LiCaCl3 [C2/c], temperature: 300
functional: r²SCAN
share of the heat-carrying phonons' scattering that is by four-phonon collisions at 300 K by the Boltzmann equation in r2SCAN: 17 %
free path beyond which half of the heat is carried at 300 K by the Boltzmann equation in r2SCAN: 18.1 nm

ThCr2Si2-type Co₂LaSi₂
functional: r²SCAN
magnetic moment: 0.00 μB/atom

TaScO₄ [Pnc2]
functional: HSE06
calculated band gap: 5.27 eV

NaLuO2 [R-3m]
functional: r2SCAN+rVV10
formation energy: -3.11 eV/atom

La₂CaTe₄ [I4̄2d]
functional: G0W0 from r2SCAN
calculated excess of the least direct gap over the band gap by G0W0, before the exciton: 0.02 eV

TlAg₂Sr [Fm3̄m]
functional: r²SCAN
magnetic moment: 0.00 μB/atom

MgY₂BaO₅ [Immm]
functional: r²SCAN
volume: 13.8 Å³/atom

Ir₂BaP₂ [I4/mmm]
functional: r²SCAN
magnetic moment: 0.00 μB/atom

Be₂BrF₃ [Ama2]
functional: HSE06
calculated least direct gap: 6.69 eV

Ba₂MgB₂O₆ [R3̄m]
functional: HSE06
remark: without LO-TO splitting
highest zone-center phonon: 1251 cm-1

ZnMnCaAs₂ [P3m1]
functional: r2SCAN, averaged at 300 K
mean hole mass: 0.36 mₑ

AgLuS2 [P3m1]
functional: r2SCAN+rVV10
density: 6.53 g/cm³
energy above competing phases: 12 meV/atom
cohesive energy: 4.98 eV/atom

tetragonal AuCsCl₃ perovskite [I4/mmm]
functional: rev-vdW-DF2
formation energy: -1.21 eV/atom

La2Rh3Zn [R-3m]
functional: r²SCAN
magnetic moment: 0.00 μB/atom

MgK₂Br₂Cl₂ [I4/mmm]
functional: r2SCAN+rVV10
magnetic moment: 0.00 μB/atom

Li₁₁Si₆As₅Te₂₂ [C2]
functional: HSE06
calculated least direct gap: 1.57 eV

BaPb2Cl6 [P-62m]
functional: the Wannier-Mott model (on r2SCAN's masses and permittivity)
binding energy of the exciton by the Wannier-Mott model: 0.306 eV
radius of the exciton by the Wannier-Mott model: 5.4 Å

WTl₄O₅ [P1̄]
functional: HSE06
calculated least direct gap: 2.36 eV
calculated band gap with spin-orbit coupling: 2.14 eV
density: 8.96 g/cm³
energy above competing phases: 55 meV/atom

BeSrSiO₄ [I4̄]
functional: DD-RSH-CAM with spin-orbit coupling
calculated band gap: 9.32 eV

Na2Te2 [Pbam]
functional: an independent-particle absorption spectrum (r2SCAN+rVV10, shifted to HSE06's gap)
birefringence at 589 nm: 4.368
refractive index at 589 nm: 4.68
calculated height of the onset of absorption above the band gap: 1.06 eV

SnIrAs [Pmn2₁]
functional: r²SCAN
formation energy: -0.34 eV/atom

Mo₂TiB₄ [Immm]
functional: r2SCAN, from the Fermi surface
mean plasma frequency: 5.83 eV

NaSbF₆ [R3̄]
functional: r²SCAN
calculated band gap: 6.34 eV

Cu₂YbP₂ [I4/mmm]
functional: r²SCAN
formation energy: -0.70 eV/atom